First-principles data

r²SCAN run on tetragonal Y2RhPt3Al4 (P-4m2) finished: V/N = 18 Å³ per atom
r2SCAN+rVV10 run on orthorhombic Bi2SeS2 (Immm) finished: V/N = 29 Å³ per atom
r²SCAN run on tetragonal ScMg2Zn (I4/mmm) finished: V/N = 20 Å³ per atom
r²SCAN run on trigonal HfTa3V8 (P3m1) finished: V/N = 15 Å³ per atom